DFT results

According to r2SCAN+U, La2MgNiO6 (C2/m) has a lanthanum 5d occupation number per atom of 1.1, a La 5d-band center vs. VBM (occupied states) of -2.31 eV, a lanthanum 4f occupation number per atom of 0.2, a La 4f-band center vs. VBM (occupied states) of -1.44 eV, a nickel 3d occupation number per atom of 7.9 and a Ni 3d-band center vs. VBM (occupied states) of -3.70 eV.